compound	space group	system	observed	method	lattice constant a [Å]	lattice constant b [Å]	lattice constant c [Å]	density [g/cm³]	mean distance to the nearest neighbour [Å]	shortest distance from Fe to its first shell of neighbours [Å]
FeNi2	Cmmm	+0.75% biaxial strain in the (100) plane	unstrained FeNi2 (awaruite, Pm-3m): density = 8.1 g/cm³ (natural mineral, specific gravity, minor Co, S and SiO2)	PBE	3.503	10.75	3.584	8.526	2.497	2.494